Simulation summary

Compound & Symmetry & Case & Functional & Ionization potential (IP) [eV] \\
\hline
baryte (barium sulfate) & - & (1 0 0)-oriented surface, outermost layer O (out of 3 O), subsurface S, 2 O (out of 3 O), BaO, BaO and 3 O, from the bulk band edges & r2SCAN meta-GGA & 8.7 \\
Au$_2$ZnF$_8$ & P2$_1$/c, no. 14 & (0 0 1)-oriented surface, outermost layer F, subsurface F and Au, from the bulk band edges & HSE06 hybrid DFT & 10.5 \\
monoclinic hafnium oxide & P2$_1$/c, no. 14 & (1 0 $\bar{1}$)-oriented surface, outermost layer O, subsurface Hf, from the bulk band edges & HSE06 hybrid DFT & 7.5 \\
CoAuF6 & P-1 & (010) surface, ending in F over F and F, from the bulk band edges & r²SCAN+U+rVV10 & 9.2 \\
VTiO$_3$ & R3c, no. 161 & (10$\bar{1}$1)-oriented surface, outermost layer a half-occupied layer of O, subsurface O and Ti, from the bulk band edges & r²SCAN+U & 4.9 \\
CaGa2As2 & R-3m & (10-14) surface, ending in Ga over CaAs2, from the bulk band edges & r2SCAN meta-GGA & 3.1 \\
C12H16CuN4O4 & P21/c & (011) surface, ending in H over 4 H (out of CH4), C (out of CH4) and C2H, from the bulk band edges & r²SCAN+rVV10 & 4.1 \\
MgHg2S3 & Cmc21 & (110) surface, ending in HgS over HgS, from the bulk band edges & HSE06 hybrid DFT & 5.9 \\
KC$_6$HO$_4$Cl$_2$·2H$_2$O & P2$_1$/c, no. 14 & (1 0 $\bar{1}$)-oriented surface, outermost layer H, subsurface O (out of CO), H (out of CHO$_2$), KHO (out of KHOCl), Cl (out of KHOCl), H, CO, CHO$_2$, CH$_2$OCl, C, C$_2$O, C$_2$O, C, CH$_2$OCl, CO$_2$ (out of CHO$_2$), C (out of CO) and KHOCl, from the bulk band edges & HSE06 hybrid DFT & 6.3 \\
IrF$_5$ (iridium pentafluoride) & C2/c, no. 15 & (1 0 0)-oriented surface, outermost layer F, subsurface F and IrF, from the bulk band edges & HSE06 hybrid DFT & 9.8 \\
VTaO$_5$ & P2$_1$/c, no. 14 & (1 0 0)-oriented surface, outermost layer O, subsurface V and O, from the bulk band edges & HSE06 hybrid DFT & 9.6 \\
SnCd$_2$SiAs$_4$ & I$\bar{4}$, no. 82 & (1 0 1)-oriented surface, outermost layer As, subsurface Cd, from the bulk band edges & r²SCAN+rVV10 & 5.1 \\
TaMnCa$_2$O$_6$ & P2$_1$/m, no. 11 & (0 1 0)-oriented surface, outermost layer Ca$_2$O$_2$, subsurface 2 O, from the bulk band edges & r²SCAN+U & 3.4 \\
C$_4$H$_4$N$_4$O$_2$Zn & P2$_1$/c, no. 14 & (1 0 $\bar{2}$)-oriented surface, outermost layer H, subsurface O, from the bulk band edges & HSE06 hybrid DFT & 8.2 \\
α-niobium dioxide & - & (1 0 0)-oriented surface, outermost layer O, subsurface O and Nb, from the bulk band edges & r2SCAN meta-GGA & 4.5 \\
MgCuLaSe$_3$ & P2$_1$/m, no. 11 & (1 0 0)-oriented surface, outermost layer Se, subsurface Mg, from the bulk band edges & HSE06 hybrid DFT & 5.9 \\